DFT results

DFT-r2SCAN run on Zr2Co in I4/mcm, No. 140 finished: plasma frequency = 2.61 eV, rms Fermi velocity = 2.38 ×10⁵ m/s, resistivity times mean free path = 18.7 ×10⁻¹⁶ Ω m², lowest plasma frequency = 2.59 eV, highest plasma frequency = 2.64 eV, resistivity times mean free path along best axis = 18.6 ×10⁻¹⁶ Ω m²
DFT-r2SCAN run on CaPd3S4 in Pm-3n, No. 223 finished: plasma frequency = 0.41 eV, rms Fermi velocity = 2.03 ×10⁵ m/s, resistivity times mean free path = 680 ×10⁻¹⁶ Ω m²
DFT-r2SCAN run on U3Fe2Si7 in Cmmm, No. 65 finished: plasma frequency = 1.55 eV, rms Fermi velocity = 1.87 ×10⁵ m/s, resistivity times mean free path = 44.3 ×10⁻¹⁶ Ω m², lowest plasma frequency = 1.13 eV, highest plasma frequency = 2.04 eV, resistivity times mean free path along best axis = 26.1 ×10⁻¹⁶ Ω m²
DFT-r2SCAN run on WMnIr2 in I4/mmm, No. 139 finished: plasma frequency = 4.56 eV, rms Fermi velocity = 4.21 ×10⁵ m/s, resistivity times mean free path = 10.8 ×10⁻¹⁶ Ω m², lowest plasma frequency = 3.99 eV, highest plasma frequency = 4.82 eV, resistivity times mean free path along best axis = 9.82 ×10⁻¹⁶ Ω m²